Calculated properties

* AlZn2Cu3 (Cmmm, no. 65): SG4 electronic density of states near the Fermi level (within about 0.2 eV) 0.202 states/eV per atom
* AlCuMg (Imma, no. 74): r²SCAN-L electronic density of states near the Fermi level (within about 0.2 eV) 0.233 states/eV per atom
* AgSrGe3 (I4mm, no. 107): PBEsol electronic density of states near the Fermi level (within about 0.2 eV) 0.263 states/eV per atom, polarization-averaged intraband plasma energy 5.128 eV, Drude ħω_p (ab-plane component) 6.105 eV, c-axis Drude plasma frequency 2.090 eV, product of resistivity and electron mean free path, averaged over directions 18.81 10⁻¹⁶ Ω m², basal-plane resistivity scaling figure of merit (ρ0λ) 13.71 10⁻¹⁶ Ω m²
* SnPtTa6 (Pm-3, no. 200): PBEsol (remark: doubtful: the average over energy may be far from the value at the Fermi level itself, and can even change the other way) electronic density of states near the Fermi level (within about 0.2 eV) 1.377 states/eV per atom
* CuTiHf (P4/nmm, no. 129): HISS+SOC electronic density of states near the Fermi level (within about 0.2 eV) 0.324 states/eV per atom
* cobalt digermanide (Pnnm, no. 58): BLYP electronic density of states near the Fermi level (within about 0.2 eV) 0.493 states/eV per atom
* AgY3Mg3Si2 (P-62m, no. 189): r2SCAN electronic density of states near the Fermi level (within about 0.2 eV) 0.302 states/eV per atom
* SnAuLa (P6_3mc, no. 186), (0001) biaxial strain, ε = +1%: vdW-DF (remark: doubtful: the average over energy may be far from the value at the Fermi level itself, and can even change the other way) electronic density of states near the Fermi level (within about 0.2 eV) 0.261 states/eV per atom
* PbGe3 (P-4m2, no. 115), at the lattice parameters of SnGe3: OFR2 electronic density of states near the Fermi level (within about 0.2 eV) 0.068 states/eV per atom
* MoLaRa2O6 (Fm-3m, no. 225): r2SCAN electronic density of states near the Fermi level (within about 0.2 eV) 0.412 states/eV per atom, GH 58.09 GPa, isotropic Young's modulus in the Voigt–Reuss–Hill (VRH) scheme 152.3 GPa, elastic stiffness constant C11 255.3 GPa, elastic stiffness constant C12 73.78 GPa, elastic stiffness constant C44 42.74 GPa
* Ta2ZrTiN4 (Pmm2, no. 25): HSE06 electronic density of states near the Fermi level (within about 0.2 eV) 0.244 states/eV per atom
* Ni2TiSi2 (I4/mmm, no. 139): HSE06 electronic density of states near the Fermi level (within about 0.2 eV) 0.516 states/eV per atom, GH 60.39 GPa, isotropic Young's modulus in the Voigt–Reuss–Hill (VRH) scheme 163.2 GPa, elastic stiffness constant C11 209.3 GPa, elastic stiffness constant C12 154.8 GPa, elastic stiffness constant C13 160.8 GPa
* GaCuLa (C2/m, no. 12): PBEsol electronic density of states near the Fermi level (within about 0.2 eV) 0.790 states/eV per atom, GH 23.43 GPa, isotropic Young's modulus in the Voigt–Reuss–Hill (VRH) scheme 62.79 GPa, polarization-averaged intraband plasma energy 3.376 eV, product of resistivity and electron mean free path, averaged over directions 16.29 10⁻¹⁶ Ω m², Poisson's ratio from the Hill-averaged bulk and shear moduli 0.340
* AuCaBa2 (P4/mmm, no. 123): r2SCAN electronic density of states near the Fermi level (within about 0.2 eV) 1.044 states/eV per atom, mean Fermi velocity ⟨vF⟩ 3.369 10⁵ m/s, polarization-averaged intraband plasma energy 3.159 eV, Drude ħω_p (ab-plane component) 3.222 eV, c-axis Drude plasma frequency 3.028 eV, product of resistivity and electron mean free path, averaged over directions 20.18 10⁻¹⁶ Ω m²
* Sc2PC (R-3m): N12 electronic density of states near the Fermi level (within about 0.2 eV) 0.336 states/eV per atom, mean Fermi velocity ⟨vF⟩ 6.034 10⁵ m/s, polarization-averaged intraband plasma energy 4.955 eV, Drude ħω_p (ab-plane component) 5.785 eV, c-axis Drude plasma frequency 2.598 eV, product of resistivity and electron mean free path, averaged over directions 13.28 10⁻¹⁶ Ω m²
* VCr (Pm-3m): GW (G₀W₀@PBE) electronic density of states near the Fermi level (within about 0.2 eV) 1.002 states/eV per atom, mean Fermi velocity ⟨vF⟩ 4.285 10⁵ m/s